First-principles data

compound	space group	case	method	mean nearest-neighbour distance [Å]	geometric slab thickness excluding atomic radii [Å]	closest atom–atom distance [Å]
tetragonal CaNi4Sn2(101)	No. 140	film 10.9 angstroms in thickness	r²SCAN	2.518	9.999	2.304